Simulation summary

| compound | space group | theory | result |
|---|---|---|---|
| As1 Ca1 Cu1 O5 | P212121 | r2SCAN meta-GGA | hole effective mass along the a axis 2.1 mₑ |
| Bi1 Cr1 Mn1 O6 | P42nm | r2SCAN+U | in-plane (ab) hole effective mass 2.4 mₑ |
| RbBrCl4 | P-1 | r2SCAN+rVV10 | effective mass of holes at 4° to the b-axis 3.8 mₑ; effective hole mass along a direction tilted 15° from the normal to the a–b plane 9.8 mₑ; hole mass 15° off the a-axis 49 mₑ |
| C8H16Cl2O2Pt | C2/c | r2SCAN+rVV10 | hole mass 3° off the a-axis 12 mₑ; effective mass of holes in the b direction 34 mₑ |